First-principles data

1. Zr<sub>2</sub>Sn<sub>2</sub>S<sub>7</sub>Se in No. 8: HSE06@PBE theoretical largest eigenvalue gap in the neighborhood of the Fermi level 1.104 eV, theoretical electronic gap between occupied and empty levels 1.104 eV
2. Cu2ZnSnS4 in I-4, Al substituting for Sn, 1 in 4: PBE+D3 (remark: doubtful) theoretical largest eigenvalue gap in the neighborhood of the Fermi level 0.391 eV
3. Ta<sub>2</sub>O<sub>5</sub> in No. 65, neutral oxygen self-interstitial (O<sub>i</sub>), simulation box of 28 atoms: PBE0@PBE theoretical largest eigenvalue gap in the neighborhood of the Fermi level 4.681 eV, theoretical electronic gap between occupied and empty levels 4.681 eV [expt.: Ta2O5 (phase not stated): band gap = 4.0 eV (n-type)]
4. K2Sb4S7 in C2/c, neutral S vacancy (site 1 of 4), 26-atom cell: r2SCAN+D4 theoretical largest eigenvalue gap in the neighborhood of the Fermi level 1.176 eV, theoretical electronic gap between occupied and empty levels 1.176 eV